Calculations on Bi_Hg in ordered Hg₀.₂₅Zn₀.₇₅O (space group #31) (1 in every 4 substituted) with HSE (remark: doubtful: it includes the strain energy of another functional's geometry) yield an energy of substitution of -0.63 eV.
With PET-MAD-S 1.6 (machine-learned potential), we obtain for Zn_Al in Zr₂V₃Al (space group #166) (1 in every 4 substituted) an energy of substitution of 0.66 eV.
Calculations on Mg_Sb in BiSbAs₂ (space group #160) (1 in every 7 substituted) with LDA (remark: doubtful: it includes the strain energy of another functional's geometry) yield an energy of substitution of -0.64 eV.
With HSE, we obtain for N_C (site 2 of 7) in TiHf₅NbC₇ (space group #8) (1 in every 21 substituted) an energy of substitution of -1.92 eV.
Calculations on Au_Cu in CuZrP₂ (space group #129) (1 in every 8 substituted) with HSE yield an energy of substitution of 0.96 eV.
With GGA-PBEsol, we obtain for Zr_Ca (10-fold site) in Ca₃SiO (space group #74) (1 in every 18 substituted) an energy of substitution of 1.54 eV.
With HSE, we obtain for Cu_Ti in Ti₂Rh (space group #139) (1 in every 18 substituted) an energy of substitution of 1.79 eV.
With HSE, we obtain for N_B (site 1 of 3) in yttrium tetraboride (space group #127) (1 in every 32 substituted) an energy of substitution of 2.89 eV.